- magnesia [Fm-3m, cubic], Mg-site Mn, net charge: +2, number of unpaired electrons: 3: r²SCAN displacement of Mn from the lattice site 0.00 Å